First-principles data

Task: estimate the r2SCAN+rVV10, from the Fermi surface result for trigonal Ni<sub>2</sub>Ta<sub>6</sub>C<sub>3</sub>S<sub>6</sub> [P-3m1].
Answer: mean plasma frequency 1.72 eV

Task: estimate the r2SCAN, from the Fermi surface result for monoclinic Pt<sub>3</sub>Te<sub>2</sub>Se<sub>4</sub> [C2/m].
Answer: mean plasma frequency 2.79 eV

Q: What does r2SCAN, from the Fermi surface give for L12 Ni<sub>3</sub>Pt?
A: The mean plasma frequency is 6.82 eV.

Task: estimate the r2SCAN, from the Fermi surface result for cubic LaIrSi [P2<sub>1</sub>3].
Answer: mean plasma frequency 2.52 eV